{"formula": "Se1 Te1 W1", "case": "sheet", "xc": "r2SCAN+rVV10", "computed smallest direct gap [eV]": 1.558}